Relaxed structures from a DFT study of the etch step CH2F2(g) → CH2F (on 1 O and 1 Y) + F (on 3 Y) (CH2F2 breaking its C-F bond) on bare bixbyite Y2O3(111)

They can include metastable forms, forms that only their symmetry keeps from distorting, and reference structures, such as a clean host or a free molecule. Many lattices were held, and may come from another functional. Learned potentials proposed many of the starting structures, and made any amorphous part.

A slab (1 C, 2 F, 2 H, 72 O and 48 Y atoms), relaxed in r2SCAN+rVV10 with the first 40 atoms held:
125
Lattice="14.9658 0 0 -7.4829 12.9608 0 0 0 25" pbc="T T F"
O -0.028 6.558 6
O -1.793 9.699 6
O 1.81 9.658 6.001
O 3.585 6.307 6.317
O -3.818 6.697 6.316
O 0.222 12.912 6.317
O 9.199 3.11 6.449
O 7.665 6.412 6.45
O 10.955 0.029 6.457
O 5.573 3.434 6.451
O 2.027 3.454 6.459
O 9.457 9.473 6.458
Y -0.003 8.639 6.75
Y 7.278 2.026 6.811
Y 9.565 5.29 6.811
Y 5.596 5.64 6.811
Y -1.866 5.791 6.893
Y 3.394 8.45 6.894
Y -1.538 11.675 6.894
Y 11.103 2.109 7.04
Y 3.754 2.286 7.041
Y 1.62 5.534 7.039
Y 7.582 8.562 7.041
Y -3.504 8.785 7.039
Y 1.873 11.597 7.039
Y 0.318 2.337 7.259
Y -5.621 11.512 7.259
Y 5.294 12.068 7.259
O 1.976 0.774 7.368
O 13.301 1.325 7.368
O 7.161 10.857 7.368
O 5.379 0.816 7.641
O 11.563 4.25 7.64
O 5.496 7.889 7.642
O -0.355 4.382 7.806
O 3.86 10.463 7.806
O -3.515 11.071 7.805
O -1.696 7.598 8.076
O 1.743 7.694 8.076
O -0.058 10.624 8.076
O 7.552 2.284 8.983
O 5.676 5.272 8.984
O 9.205 5.401 8.983
O 10.995 1.897 9.217
O 3.622 2.488 9.22
O 7.823 8.57 9.215
O 0.287 2.111 9.446
O 2.004 5.132 9.369
O -4.051 8.654 9.365
O -5.803 11.651 9.442
O 2.031 12.137 9.358
O 5.509 12.155 9.439
Y 2.132 0.878 9.84
Y 5.576 1.341 9.815
Y 11.011 4.158 9.812
Y 5.854 7.45 9.809
Y 7.174 10.668 9.826
Y 13.13 1.406 9.851
Y -0.005 4.321 10.026
Y 7.48 4.316 10.024
Y -3.744 10.8 10.02
Y 3.735 10.794 10.01
Y 9.108 1.179 10.232
Y 3.944 4.48 10.237
Y 1.826 7.241 10.212
Y 9.384 7.296 10.232
Y -2.14 7.76 10.203
Y 0.304 10.93 10.209
O -0.292 6.532 10.609
O 1.972 9.45 10.613
O -1.69 9.946 10.598
O -2.016 3.507 10.691
O 5.451 9.456 10.668
O -3.443 12.946 10.685
O 7.137 0.069 10.83
O 11.336 6.151 10.827
O 3.966 6.747 10.833
O 5.748 3.24 11.068
O 9.282 3.365 11.068
O 7.406 6.354 11.068
O 13.201 0.931 11.98
O 1.682 1.037 11.97
O 7.537 10.974 11.959
O 0.347 4.256 12.242
O -3.977 10.528 12.237
O 3.653 11.135 12.197
O 9.462 0.742 12.401
O 3.391 4.398 12.415
O 9.583 7.819 12.409
O 0.304 10.747 12.649
O 1.661 7.339 12.691
O -1.984 7.862 12.679
Y -0.318 6.306 12.792
Y 2.19 9.578 12.814
Y -1.868 10.086 12.782
Y 7.379 0.071 13.011
Y -1.636 3.095 13.012
Y 11.209 6.348 13.003
Y 3.852 6.542 13.007
Y 5.62 9.998 12.956
Y -3.988 12.814 13.004
Y 9.019 9.922 13.148
Y 11.541 0.162 13.168
Y 1.855 2.847 13.153
Y 9.363 2.993 13.238
Y 5.392 3.353 13.237
Y 7.684 6.607 13.236
Y 7.473 12.957 13.296
O 7.291 2.228 13.598
O -2.029 5.182 13.594
O 9.387 5.2 13.604
O 5.756 5.536 13.608
O 4.016 8.628 13.624
O -1.985 12.124 13.589
O 3.808 1.941 13.729
O 11.37 2.314 13.748
O 7.252 8.687 13.729
O -5.702 11.897 14.049
O 0.016 2.073 14.053
O 5.66 11.911 14.071
F 2.684 11.221 14.95
H 3.991 9.832 15.606
C 3.527 10.744 15.99
H 4.216 11.551 16.233
F 2.706 10.465 17.025

A slab (1 C, 2 F, 2 H, 72 O and 48 Y atoms), relaxed in r2SCAN+rVV10 with the first 40 atoms held:
125
Lattice="14.9658 0 0 -7.4829 12.9608 0 0 0 25" pbc="T T F"
O -0.028 6.558 6
O -1.793 9.699 6
O 1.81 9.658 6.001
O 3.585 6.307 6.317
O -3.818 6.697 6.316
O 0.222 12.912 6.317
O 9.199 3.11 6.449
O 7.665 6.412 6.45
O 10.955 0.029 6.457
O 5.573 3.434 6.451
O 2.027 3.454 6.459
O 9.457 9.473 6.458
Y -0.003 8.639 6.75
Y 7.278 2.026 6.811
Y 9.565 5.29 6.811
Y 5.596 5.64 6.811
Y -1.866 5.791 6.893
Y 3.394 8.45 6.894
Y -1.538 11.675 6.894
Y 11.103 2.109 7.04
Y 3.754 2.286 7.041
Y 1.62 5.534 7.039
Y 7.582 8.562 7.041
Y -3.504 8.785 7.039
Y 1.873 11.597 7.039
Y 0.318 2.337 7.259
Y -5.621 11.512 7.259
Y 5.294 12.068 7.259
O 1.976 0.774 7.368
O 13.301 1.325 7.368
O 7.161 10.857 7.368
O 5.379 0.816 7.641
O 11.563 4.25 7.64
O 5.496 7.889 7.642
O -0.355 4.382 7.806
O 3.86 10.463 7.806
O -3.515 11.071 7.805
O -1.696 7.598 8.076
O 1.743 7.694 8.076
O -0.058 10.624 8.076
O 7.534 2.297 8.97
O 5.661 5.274 8.979
O 9.204 5.41 8.973
O 11.006 1.9 9.213
O 3.629 2.489 9.218
O 7.82 8.569 9.211
O 1.997 5.142 9.386
O -4.064 8.65 9.355
O -5.811 11.657 9.441
O 2.04 12.133 9.352
O 5.524 12.15 9.438
O 0.273 2.098 9.459
Y 2.147 0.888 9.815
Y 5.6 1.324 9.84
Y 11.011 4.16 9.81
Y 5.847 7.435 9.797
Y 7.177 10.664 9.802
Y 13.11 1.384 9.899
Y -0.005 4.322 10.035
Y 7.473 4.323 10.01
Y -3.747 10.796 10.012
Y 3.735 10.815 10.019
Y 9.093 1.189 10.187
Y 3.938 4.479 10.242
Y 1.829 7.276 10.232
Y 9.382 7.294 10.228
Y -2.146 7.756 10.198
Y 0.294 10.923 10.212
O -0.287 6.54 10.616
O -1.724 9.935 10.558
O 12.945 3.484 10.722
O 5.462 9.439 10.659
O 2.024 9.481 10.662
O -3.446 12.947 10.686
O 11.33 6.146 10.825
O 3.962 6.748 10.841
O 7.173 0.057 10.859
O 9.267 3.403 11.032
O 5.752 3.24 11.066
O 7.4 6.36 11.061
O 1.698 1.073 11.952
O 7.502 10.992 11.958
O 13.129 0.856 12.061
O -3.991 10.548 12.229
O 3.786 11.155 12.233
O 9.513 0.845 12.288
O 0.344 4.261 12.256
O 3.389 4.396 12.416
O 9.58 7.838 12.402
O 0.228 10.644 12.511
O 1.65 7.374 12.738
O -2.002 7.853 12.667
Y -0.318 6.319 12.798
Y -1.879 10.075 12.754
Y 2.199 9.7 12.896
Y 5.621 9.899 12.874
Y -1.668 3.088 13.026
Y 11.207 6.354 13
Y 3.822 6.542 13.012
Y -3.923 12.826 13.002
Y 0.071 0.064 13.138
Y 9.022 9.941 13.135
Y 0.073 12.91 13.113
Y 1.871 2.878 13.166
Y 9.331 3.028 13.201
Y 5.426 3.327 13.238
Y 7.676 6.608 13.229
Y 11.314 0.183 13.295
O 7.316 2.177 13.593
O -2.037 5.18 13.597
O 9.369 5.224 13.596
O 5.756 5.527 13.596
O 4.032 8.631 13.588
O -1.927 12.12 13.578
O 3.812 1.95 13.737
O 11.325 2.354 13.749
O 7.26 8.699 13.729
O 0.019 2.054 14.035
O -5.704 11.934 14.007
F 1.946 11.869 14.203
O 5.821 11.82 14.29
C 5.534 11.949 15.596
F 4.306 12.745 15.684
H 5.273 11.01 16.1
H 6.263 12.54 16.164

A slab (1 C, 2 F, 2 H, 72 O and 48 Y atoms), relaxed in r2SCAN+rVV10 with the first 40 atoms held:
125
Lattice="14.9658 0 0 -7.4829 12.9608 0 0 0 25" pbc="T T F"
O -0.028 6.558 6
O -1.793 9.699 6
O 1.81 9.658 6.001
O 3.585 6.307 6.317
O -3.818 6.697 6.316
O 0.222 12.912 6.317
O 9.199 3.11 6.449
O 7.665 6.412 6.45
O 10.955 0.029 6.457
O 5.573 3.434 6.451
O 2.027 3.454 6.459
O 9.457 9.473 6.458
Y -0.003 8.639 6.75
Y 7.278 2.026 6.811
Y 9.565 5.29 6.811
Y 5.596 5.64 6.811
Y -1.866 5.791 6.893
Y 3.394 8.45 6.894
Y -1.538 11.675 6.894
Y 11.103 2.109 7.04
Y 3.754 2.286 7.041
Y 1.62 5.534 7.039
Y 7.582 8.562 7.041
Y -3.504 8.785 7.039
Y 1.873 11.597 7.039
Y 0.318 2.337 7.259
Y -5.621 11.512 7.259
Y 5.294 12.068 7.259
O 1.976 0.774 7.368
O 13.301 1.325 7.368
O 7.161 10.857 7.368
O 5.379 0.816 7.641
O 11.563 4.25 7.64
O 5.496 7.889 7.642
O -0.355 4.382 7.806
O 3.86 10.463 7.806
O -3.515 11.071 7.805
O -1.696 7.598 8.076
O 1.743 7.694 8.076
O -0.058 10.624 8.076
O 7.551 2.286 8.978
O 5.676 5.273 8.981
O 9.206 5.404 8.98
O 10.997 1.898 9.216
O 3.624 2.485 9.218
O 7.82 8.573 9.216
O 0.289 2.11 9.445
O 2.007 5.129 9.363
O -4.051 8.654 9.361
O -5.804 11.651 9.441
O 2.033 12.136 9.359
O 5.504 12.157 9.443
Y 2.134 0.876 9.842
Y 5.578 1.339 9.814
Y 13.134 1.408 9.847
Y 11.012 4.161 9.811
Y 5.851 7.453 9.809
Y 7.172 10.671 9.829
Y -0.002 4.321 10.021
Y 7.479 4.32 10.02
Y -3.743 10.8 10.02
Y 3.731 10.798 10.022
Y 9.107 1.183 10.222
Y 3.946 4.476 10.232
Y 1.829 7.234 10.206
Y 9.383 7.298 10.23
Y -2.14 7.761 10.202
Y 0.307 10.927 10.209
O -0.291 6.53 10.604
O 1.975 9.442 10.606
O -1.691 9.946 10.594
O -2.013 3.51 10.685
O 5.445 9.463 10.671
O -3.441 12.945 10.685
O 7.14 0.067 10.826
O 11.336 6.151 10.825
O 3.967 6.741 10.828
O 5.753 3.237 11.065
O 9.279 3.371 11.058
O 7.404 6.356 11.064
O 13.221 0.938 11.976
O 1.685 1.032 11.972
O 7.534 10.976 11.961
O 0.35 4.253 12.238
O -3.976 10.53 12.236
O 3.621 11.132 12.24
O 9.467 0.758 12.381
O 3.397 4.387 12.407
O 9.585 7.821 12.404
O 0.304 10.74 12.639
O 1.665 7.316 12.689
O -1.98 7.863 12.674
Y -0.319 6.302 12.786
Y 2.18 9.537 12.814
Y -1.864 10.087 12.778
Y 7.392 0.067 13.004
Y -1.625 3.102 13.003
Y 11.21 6.349 13
Y 3.86 6.531 13.003
Y 5.614 9.993 12.963
Y -3.984 12.811 13.006
Y 9.018 9.922 13.145
Y 11.54 0.191 13.157
Y 1.859 2.843 13.152
Y 9.361 3 13.226
Y 5.396 3.344 13.234
Y 7.684 6.609 13.233
Y 7.471 12.956 13.3
O 7.295 2.221 13.599
O -2.027 5.185 13.594
O 9.387 5.205 13.601
O 5.763 5.525 13.605
O 4.027 8.611 13.594
O -1.975 12.125 13.591
O 3.809 1.938 13.735
O 11.374 2.342 13.721
O 7.257 8.687 13.728
O 0.021 2.074 14.055
O -5.7 11.895 14.051
O 5.649 11.911 14.073
F 2.123 10.339 15.296
F 2.782 12.436 15.287
H 4.071 10.907 15.467
C 3.075 11.191 15.817
H 2.929 11.242 16.895

A slab (1 C, 2 F, 2 H, 72 O and 48 Y atoms), relaxed in r2SCAN+rVV10 with the first 40 atoms held:
125
Lattice="14.9658 0 0 -7.4829 12.9608 0 0 0 25" pbc="T T F"
O -0.028 6.558 6
O -1.793 9.699 6
O 1.81 9.658 6.001
O 3.585 6.307 6.317
O -3.818 6.697 6.316
O 0.222 12.912 6.317
O 9.199 3.11 6.449
O 7.665 6.412 6.45
O 10.955 0.029 6.457
O 5.573 3.434 6.451
O 2.027 3.454 6.459
O 9.457 9.473 6.458
Y -0.003 8.639 6.75
Y 7.278 2.026 6.811
Y 9.565 5.29 6.811
Y 5.596 5.64 6.811
Y -1.866 5.791 6.893
Y 3.394 8.45 6.894
Y -1.538 11.675 6.894
Y 11.103 2.109 7.04
Y 3.754 2.286 7.041
Y 1.62 5.534 7.039
Y 7.582 8.562 7.041
Y -3.504 8.785 7.039
Y 1.873 11.597 7.039
Y 0.318 2.337 7.259
Y -5.621 11.512 7.259
Y 5.294 12.068 7.259
O 1.976 0.774 7.368
O 13.301 1.325 7.368
O 7.161 10.857 7.368
O 5.379 0.816 7.641
O 11.563 4.25 7.64
O 5.496 7.889 7.642
O -0.355 4.382 7.806
O 3.86 10.463 7.806
O -3.515 11.071 7.805
O -1.696 7.598 8.076
O 1.743 7.694 8.076
O -0.058 10.624 8.076
O 7.554 2.283 8.981
O 5.681 5.273 8.981
O 9.206 5.404 8.981
O 10.992 1.896 9.214
O 3.624 2.485 9.218
O 7.822 8.575 9.218
O 0.288 2.109 9.441
O 2.009 5.127 9.36
O -4.044 8.653 9.365
O -5.802 11.65 9.444
O 2.033 12.138 9.361
O 5.506 12.157 9.442
Y 2.132 0.878 9.844
Y 5.576 1.34 9.813
Y 13.134 1.41 9.829
Y 11.006 4.161 9.808
Y 5.851 7.456 9.815
Y 7.172 10.67 9.841
Y -0.005 4.328 10.015
Y 7.478 4.32 10.023
Y -3.742 10.797 10.023
Y 3.738 10.799 10.02
Y 9.107 1.181 10.231
Y 3.948 4.479 10.23
Y 1.826 7.228 10.21
Y 9.386 7.3 10.232
Y -2.128 7.753 10.209
Y 0.305 10.929 10.203
O -0.291 6.523 10.61
O 1.974 9.449 10.595
O -1.684 9.942 10.606
O -2.021 3.508 10.671
O 5.446 9.464 10.684
O -3.442 12.946 10.687
O 7.138 0.064 10.826
O 11.339 6.149 10.828
O 3.97 6.739 10.829
O 5.753 3.236 11.065
O 9.28 3.365 11.065
O 7.409 6.356 11.065
O 13.221 0.945 11.963
O 1.682 1.048 11.975
O 7.534 10.983 11.97
O 0.335 4.233 12.214
O -3.974 10.526 12.239
O 3.621 11.138 12.235
O 9.461 0.747 12.405
O 3.392 4.389 12.401
O 9.588 7.821 12.407
O 1.669 7.326 12.639
O -1.967 7.852 12.695
O 0.314 10.742 12.674
Y -0.294 6.28 12.821
Y 2.182 9.531 12.78
Y -1.866 10.079 12.788
Y 7.375 0.075 13.002
Y -1.637 3.097 12.961
Y 11.214 6.35 13.001
Y 3.848 6.531 13.009
Y 5.603 10.003 13.005
Y -3.985 12.816 13.006
Y 11.564 0.187 13.147
Y 1.861 2.864 13.149
Y 9.361 2.998 13.233
Y 5.393 3.351 13.235
Y 7.684 6.611 13.235
Y 9.016 9.925 13.15
Y -0.002 0.005 13.3
O 7.292 2.226 13.598
O -2.033 5.165 13.615
O 9.391 5.204 13.601
O 5.761 5.529 13.595
O 4.004 8.613 13.59
O -1.982 12.121 13.592
O 3.807 1.944 13.731
O 11.377 2.332 13.726
O 7.256 8.688 13.728
O -5.698 11.902 14.049
O 5.667 11.947 14.049
O 0.011 2.103 14.075
F 0.674 5.441 15.038
H -0.105 3.674 15.659
C -0.093 4.717 15.996
H -1.068 5.201 16.038
F 0.567 4.85 17.163

A slab (1 C, 2 F, 2 H, 72 O and 48 Y atoms), relaxed in r2SCAN+rVV10 with the first 40 atoms held:
125
Lattice="14.9658 0 0 -7.4829 12.9608 0 0 0 25" pbc="T T F"
O -0.028 6.558 6
O -1.793 9.699 6
O 1.81 9.658 6.001
O 3.585 6.307 6.317
O -3.818 6.697 6.316
O 0.222 12.912 6.317
O 9.199 3.11 6.449
O 7.665 6.412 6.45
O 10.955 0.029 6.457
O 5.573 3.434 6.451
O 2.027 3.454 6.459
O 9.457 9.473 6.458
Y -0.003 8.639 6.75
Y 7.278 2.026 6.811
Y 9.565 5.29 6.811
Y 5.596 5.64 6.811
Y -1.866 5.791 6.893
Y 3.394 8.45 6.894
Y -1.538 11.675 6.894
Y 11.103 2.109 7.04
Y 3.754 2.286 7.041
Y 1.62 5.534 7.039
Y 7.582 8.562 7.041
Y -3.504 8.785 7.039
Y 1.873 11.597 7.039
Y 0.318 2.337 7.259
Y -5.621 11.512 7.259
Y 5.294 12.068 7.259
O 1.976 0.774 7.368
O 13.301 1.325 7.368
O 7.161 10.857 7.368
O 5.379 0.816 7.641
O 11.563 4.25 7.64
O 5.496 7.889 7.642
O -0.355 4.382 7.806
O 3.86 10.463 7.806
O -3.515 11.071 7.805
O -1.696 7.598 8.076
O 1.743 7.694 8.076
O -0.058 10.624 8.076
O 7.554 2.287 8.978
O 5.677 5.273 8.981
O 9.206 5.404 8.98
O 10.995 1.899 9.215
O 3.626 2.484 9.216
O 7.819 8.574 9.217
O 0.289 2.109 9.444
O 2.007 5.126 9.362
O -4.052 8.654 9.361
O -5.804 11.651 9.443
O 2.036 12.134 9.359
O 5.506 12.158 9.443
Y 2.136 0.878 9.839
Y 5.583 1.335 9.813
Y 13.132 1.411 9.842
Y 11.011 4.161 9.812
Y 5.849 7.457 9.813
Y 7.171 10.67 9.839
Y -0.003 4.318 10.023
Y 7.48 4.32 10.02
Y -3.745 10.799 10.02
Y 3.738 10.8 10.023
Y 9.108 1.181 10.224
Y 3.948 4.474 10.229
Y 1.827 7.228 10.204
Y 9.381 7.299 10.231
Y -2.142 7.761 10.203
Y 0.305 10.929 10.205
O -0.296 6.528 10.602
O 1.978 9.439 10.603
O -1.69 9.947 10.597
O -2.014 3.512 10.684
O 5.444 9.463 10.684
O -3.438 12.944 10.684
O 7.145 0.061 10.817
O 11.333 6.153 10.826
O 3.965 6.738 10.826
O 5.755 3.234 11.063
O 9.278 3.369 11.062
O 7.404 6.357 11.065
O 13.212 0.946 11.972
O 1.695 1.042 11.969
O 7.536 10.976 11.967
O 0.35 4.255 12.239
O -3.973 10.534 12.239
O 3.615 11.139 12.241
O 9.469 0.758 12.39
O 3.398 4.382 12.404
O 9.582 7.824 12.405
O 0.306 10.73 12.647
O 1.659 7.312 12.676
O -1.983 7.867 12.675
Y -0.323 6.302 12.784
Y 2.18 9.533 12.788
Y -1.867 10.086 12.782
Y 7.409 0.063 13.014
Y -1.628 3.104 13.006
Y 11.204 6.351 13.002
Y 3.856 6.529 13.002
Y 5.602 10.003 13.005
Y -3.984 12.814 12.999
Y 11.559 0.189 13.161
Y 1.861 2.848 13.156
Y 9.36 2.997 13.232
Y 5.395 3.348 13.229
Y 7.681 6.612 13.234
Y 9.016 9.924 13.151
Y 14.961 0 13.294
O 7.287 2.222 13.62
O -2.033 5.186 13.59
O 9.384 5.204 13.6
O 5.761 5.525 13.602
O 4.005 8.608 13.586
O -1.978 12.128 13.621
O 11.372 2.336 13.735
O 7.255 8.688 13.732
O 3.815 1.937 13.753
O 0.021 2.08 14.048
O -5.692 11.902 14.046
O 5.668 11.941 14.047
F 0.579 12.656 15.407
H -1.395 12.922 15.717
C -0.471 12.956 16.302
H 7.258 0.955 16.757
F -0.462 11.982 17.233
